Calculated properties

amorphous InGaZnO_x (In/Ga/Zn molar ratio 5/1/3), O atom (neighbours Ga at 1.85 Å (which has 4 O), Zn at 2.04 Å (4 O), In at 2.11 Å (5 O), Zn at 2.26 Å (4 O); 3.52 Å from the defect) at an O vacancy (charge +2; the missing O was bonded to 1 In, 1 Ga and 1 Zn; nearest metals Ga at 1.8 Å, Zn at 2.1 Å, In at 2.4 Å, Zn at 3.3 Å and In at 3.4 Å), convolved with a 1 eV broadening function, energies calibrated on the observed peak of ZnO by LAK with a full core hole on r2SCAN geometries (remark: not checked against measurements; a learned potential made the glass) → O K-edge absorption intensity at the top of peak 1 of 2 (as a cross section) 1.03 Mb, O K-edge absorption cross section at the 2nd of 2 peaks 0.45 Mb
a-InGaO (In:Ga = 1:5), O atom (of a hydroxyl; neighbours Ga at 1.87 Å (which has 5 O), In at 2.19 Å (6 O); H at 1.040 Å; 1.04 Å from the defect) at interstitial H (charge +1; as a hydroxyl; nearest metals Ga at 2.3 Å, Ga at 2.5 Å, In at 2.5 Å, Ga at 2.6 Å and Ga at 3.0 Å), convolved with a 1 eV broadening function, energies calibrated on the observed peak of ZnO by r2SCAN with half a core hole (remark: not checked against measurements; a learned potential made the glass) → O K-edge absorption intensity at the top of peak 1 of 4 (as a cross section) 0.89 Mb, O K-edge absorption cross section at the 2nd of 4 peaks 0.87 Mb, peak absorption cross section σ_peak at the oxygen K edge (3rd peak out of 4) 1.32 Mb, maximum cross-section of the 4th of 4 peaks in the O K-edge absorption spectrum 0.71 Mb